Computed values

Task: estimate the r2SCAN+rVV10 result for an inhibitor layer of dichlorodimethylsilane (bound by SiMe2Cl2 → SiC2H5Cl2* + ½ H2) on clean Ru(0001) surface (surface cell area 1.57 nm²) (remark: this method missed its lab check on layers' densities and losses; a denser layer of further products may form; a molecule has in effect broken).
Answer: ΔE_rxn per added molecule, 1.9 → 2.5 nm⁻² -0.75 eV

Q: What does r2SCAN + SOC give for TlCu₆S₄ (I4/mmm, No. 139) (r2SCAN-optimized geometry)?
A: The average Fermi velocity is 2.50 ×10⁵ m/s.

Q: What does harmonic transition-state theory on optB88-vdW//rev-vdW-DF2 give for the reaction NH* + O* → OH* + N* on Al-terminated Al₃Ta(110) (remark: the same calculation in rev-vdW-DF2 missed its lab check on barriers)?
A: The log10 k_fwd (s⁻¹ per site, unit coverages) at 200 °C is 1.3, the log10 k_fwd (s⁻¹ per site, unit coverages) at 300 °C is 3.3, the log10 k_fwd (s⁻¹ per site, unit coverages) at 400 °C is 4.7 and the common logarithm of the rate constant of the back reaction in s⁻¹ per site, at 300 °C and unit coverages is 12.0.

Task: estimate the HISS result for interstitial hydrogen in amorphous indium gallium zinc oxide (In:Ga:Zn = 1:1:2) (remark: a learned potential made the glass; leaves out levels buried in the valence band).
Answer: σ_sites of the occupied KS H level, charge -1 0.26 eV

Task: estimate the scalar-relativistic Hartree-Fock result for the isolated neutral C–Ne diatomic system (CM-frame energies, classical scattering off the repulsive wall of the lowest electronic state found) (remark: not checked against measurements).
Answer: σMT(E = 100 eV) 1.35 Å², σMT(E = 300 eV) 0.720 Å², σMT(E = 1000 eV) 0.288 Å² and σMT(E = 3000 eV) 0.0954 Å²

Task: estimate the r2SCAN+rVV10 result for layered hexagonal (held flat) Al0.67Sc0.33N with compensating vacancies on 4.17% of the cation sites and compensating vacancies on 4.17% of the N sites (stress-free, one quasi-random Al30Sc16N46 cell).
Answer: average effective coordination number of Al 4.4, mean bond length of aluminum atoms 1.960 angstrom, average effective coordination number of Sc 4.7, mean bond length of scandium atoms 2.106 angstrom, average effective coordination number of N 4.4 and mean bond length of nitrogen atoms 2.002 angstrom

Task: estimate the ωB97X-D3(BJ) result for the gas-phase protolysis MoF5 + HCl → MoClF4 + HF.
Answer: doublet TS entropy relative to isolated reactants (T = 298 K, p = 1 bar) -153.1 J/(mol K) and zero-point energy correction to the activation enthalpy from separated reactants (doublet pathway) 2.1 kJ mol⁻¹

Task: estimate the RPBE result for a regular Al-O bond near the interface of Al2O3 on GaN(0001) (1.6 Å into the amorphous Al2O3 from interface 1, the Ga face, (0001), of GaN against Al2O3, total charge 0, reaction: Al-O + H2O → Al-OH + H-O) (remark: one path at one site in one model; the bonds that change differ from those named; not checked against measurements).
Answer: EIS relative to neutral site + H₂O(g) 1.05 eV and EFS − E(site⁰) − E(H₂O, gas) 1.65 eV

Task: estimate the transition-state theory on RPBE//r2SCAN+rVV10 result for the etch step (*Si)3Si• + HBr(g) → (*Si)3SiBr + H(g) (the dangling bond taking Br from HBr) on Si(111):H (1 H per top Si) (cell area 1.15 nm²) (remark: r2SCAN+rVV10 missed its lab check on barriers; semilocal DFT tends to lower or remove radicals' barriers).
Answer: log10 of the reaction rate per free site in s⁻¹ from the gas phase at 1 Torr and 25 °C -5.3, log10 of the reaction rate per free site in s⁻¹ from the gas phase at 1 Torr and 250 °C -1.3, log10 of the reaction rate per free site in s⁻¹ from the gas phase at 1 Torr and 600 °C 1.0 and log₁₀ of the surface reaction rate constant k (s⁻¹) from the adsorbed state at 25 °C 2.8

Task: estimate the transition-state theory on optB88-vdW//r2SCAN+rVV10 result for the reaction [C5H13O2Si]* + Ru(EtCp)2 → EtCp* + [C5H13O2Si]Ru(EtCp)* (Ru(EtCp)2 = bis(ethylcyclopentadienyl)ruthenium) at a full inhibitor layer of trimethoxy(propyl)silane (bound by Si(nPr)(OMe)3 + H* → SiC5H13O2* + CH4O; 2.3 per nm²) on hydroxylated monoclinic ZrO2(-111), with 4.5 bridging OH per nm² (1.33 nm² cell, gas at 10 Pa) (remark: not checked against measurements; from a constrained structure, not a true saddle; the final products' energy is unknown; with estimated vibrations).
Answer: log10 of the site-normalised net rate (s⁻¹) at 150 °C, parallel reactions not considered -54.5, log10 of the site-normalised net rate (s⁻¹) at 250 °C, parallel reactions not considered -44.4 and log10 of the site-normalised net rate (s⁻¹) at 350 °C, parallel reactions not considered -37.6

Q: What does r2SCAN+rVV10 give for wurtzite GaN with La on 8.33% of the cation sites (stress-free, one quasi-random Ga44La4N48 cell)?
A: The average effective coordination number of Ga is 4.0, the mean bond length of gallium atoms is 1.956 angstrom, the average effective coordination number of La is 4.1, the mean bond length of lanthanum atoms is 2.326 angstrom, the average effective coordination number of N is 3.8 and the mean bond length of nitrogen atoms is 1.961 angstrom.

Task: estimate the LDA result for the polar Pca2₁ phase of Hf₀.₅Zr₀.₅O₂ with 6.25 cat.% Gd and compensating vacancies on 1.56% of O sites ((001) film, biaxial strain ε = +1%, one quasi-random cation arrangement in a Hf₁₅Zr₁₅Gd₂O₆₃ cell) (remark: not checked against measurements).
Answer: unit-cell parameter a 5.265 angstrom, b lattice parameter 5.065 angstrom and c-axis length 5.011 angstrom

Q: What does ωB97M-V/C-PCM//B3LYP-D4 give for the aqueous Zr(OH)₂F-OZr(OH)₃ + HF reaction (Zr–O cleavage, ZrO₂ cluster model) (pathway other than the lowest located, new ligand first coordinates at the metal center, 3 additional waters treated explicitly, 1 molar etchant) (remark: this method missed its lab check; the metal has fewer neighbors than in many solids, so may react far more easily than its film; the metal may hold too few waters; ωB97M-V's barriers on metals are below measured ones; forms with a further bridge, which can be much lower, were left out)?
A: The maximum Gibbs energy rise from the reactants or any minimum to a later transition state at 25 °C is 60.3 kJ mol⁻¹.

Task: estimate the r2SCAN+rVV10 result for yttrium-doped wurtzite Al₀.₇₅Sc₀.₂₅N (16.7% of cation sites) ((0001) film, biaxial strain ε = 0%, one quasi-random cation arrangement in an Al₂₈Sc₁₂Y₈N₄₈ cell) (remark: not checked against measurements).
Answer: c-axis longitudinal acoustic velocity with piezoelectric stiffening 8.07 km/s

Q: What does r²SCAN give for a freestanding 1.17 nm (001) film of molybdenum disilicide (I4/mmm, No. 139) (atomic layers: 9, termination: Si on Mo (both surfaces), as-cut outer layer spacing: 1.29 Å)?
A: The N(EF) is 0.160 states/(eV atom).

Q: What does r²SCAN give for amorphous Ga-Zn oxide (Ga:Zn = 2:1) (remark: a learned potential made the glass)?
A: The share of linked metal-oxygen polyhedra that share a corner is 91 %, the share of linked metal-oxygen polyhedra that share an edge is 9 % and the share of linked metal-oxygen polyhedra that share a face is 0 %.

Task: estimate the LDA result for perovskite-type SrTiO₃ in which zirconium replaces 1 of the titanium atoms in 4 formula units ((110) epi film, biaxial strain +2%, SG P1, pc axes a ≤ b, single domain, 0 K, const. strain) (remark: the same calculation in r2SCAN+rVV10 missed its lab check; for one orientation of the dopants; seems to include a switch that may be irreversible; the cell is polar, so this may be a frozen ferroelectric's response; r2SCAN+rVV10 missed a lab check of how strain shifts anatase's soft mode; omits the quantum motion that keeps real SrTiO3 non-polar).
Answer: induced polarization along the film normal at E = 1 MV/cm (softer bias polarity) 16.36 μC/cm2 and volumetric energy storage density (ESD) at 1 MV/cm across the film thickness in the softer bias polarity 9.26 J/cm³

Q: What does r2SCAN-D4/SMD//B3LYP-D4 with no outer waters give for the complexation reaction [Co(H₂O)₆]³⁺ + C₂O₄²⁻ = [Co(C₂O₄)(H₂O)₄]⁺ + 2 H₂O in water (ligand, in any protonation state: oxalate) (remark: the same calculation in ωB97M-V/SMD missed its lab check; the method's mean absolute error on like measurements is 8.8 log units)?
A: The log K for binding at 25 °C is 32.3.

Task: estimate the transition-state theory on optB88-vdW//r2SCAN+rVV10 result for bis(ethylbenzene)molybdenum adsorbed on a full inhibitor layer of 3-hexyne (bound by hexyne → C6H9* + ½ H2; 3.4 per nm²), less one molecule per cell, on bare W(110) (1.48 nm² cell) (remark: not checked against measurements; a structure isn't fully relaxed; with estimated vibrations).
Answer: Arrhenius activation energy of molecular desorption at 250 °C 1.17 eV, log10[k_des,mol (s⁻¹)] at 150 °C 4.5, log10[k_des,mol (s⁻¹)] at 250 °C 7.2 and log10[k_des,mol (s⁻¹)] at 350 °C 9.0

Q: What does PBEsol on HSE06 geometries give for a Pt dopant on a Si site in beta-silicon nitride (P6₃/m, No. 176) (charge +1, spin 1/2, about Cs symmetry, nucleus: Si with 4 N at 1.72 to 1.73 Å, 3.15 Å from the atom with the most spin, mean of 2 alike) (remark: the isotropic part lacks core polarization)?
A: The ²⁹Si isotropic hyperfine coupling constant is -15.4 MHz and the anisotropic part b of the silicon-29 hyperfine interaction (where A∥ = a + 2b) is -1.32 MHz.

Q: What does a mean-field microkinetic model on r2SCAN+rVV10//rev-vdW-DF2 (worse than guessing on published processes) give for AB-type thermal NiAl ALD on Al/Ni-terminated NiAl(110) with Ni(CO)₄ as pulse A and AlH₃(N(CH₃)₃) as pulse B (doses: 10 Pa for 2 s then 100 Pa for 10 s, with 5 s purges) (remark: this model missed its lab check; growth from the precursor alone may be false; the model has no sink for the precursor's carbon, so any that stays limits growth; unlimited, CVD-like growth from an endless supply of gas, with solid C favoured; the co-reactant alone keeps depositing its own metal)?
A: The net areal density of Al atoms added per cycle at 100 °C is 0.90 atoms/nm² and the net areal density of Ni atoms added per cycle at 100 °C is 1.1 atoms/nm².

Q: What does r2SCAN ΔSCF give for the metal atom (of those within 4 Å) whose 1s level changes most at an O vacancy (charge +2) in a-InGaO (In:Ga = 2:1) (remark: not checked against measurements; a learned potential made the glass; without the cell's charged background, about 0.2 eV higher per unit of positive charge; some sites aren't minima in HSE06; some sites include a lasting rearrangement of the glass)?
A: The mean shift in Ga 2p core-electron binding energy (ΔCEBE) across 4 sites where the atom is gallium, measured from that element's average in the defect-free film is 0.32 eV, the lowest Ga 2p binding energy shift among 4 Ga sites with respect to the Ga average in the defect-free film is -0.16 eV and the maximum ΔEB(Ga 2p) over 4 Ga-occupied sites, referenced to the mean for Ga in the defect-free film is 0.63 eV.

Task: estimate the r2SCAN+rVV10 result for Y,Ce-codoped polar orthorhombic (Pca2_1) ZrO₂ with Y on 6.25% and Ce on 3.12% of the cation sites and compensating vacancies on 1.56% of the O sites (cell and ions relaxed to zero stress, single Zr₂₉Y₂CeO₆₃ SQS cell).
Answer: unit-cell volume per cation site 34.44 Å3 and average anion off-centering along the polar direction, relative to the fluorite sites 0.259 angstrom

Task: estimate the optB88-vdW//rev-vdW-DF2 result for the reaction Al(hfac)(CH3)* → Al(CH3)* + hfac* on Cu(111) (hfac: hexafluoroacetylacetonate) (remark: this method puts whole depositions too far uphill).
Answer: energy change of the surface reaction, each species adsorbed on its own 1.76 eV